Q: What does hybrid DFT (HSE06) give for interstitial hydrogen near the interface between amorphous Al$_{2}$O$_{3}$ and the underlying amorphous InGaZnO$_{4}$ (site in a-InGaZnO$_{4}$ at 4.7 Å from interface no. 1, bound to 1 O in the +1 state and to 1 In plus 1 Zn in the -1 state, Fermi energy at the a-InGaZnO$_{4}$ valence band edge, vs. H$_{2}$ molecules) (remark: one site in one model; its depth differs with its charge; not checked against measurements)?
A: The formation energy (charge -1) is 3.46 eV.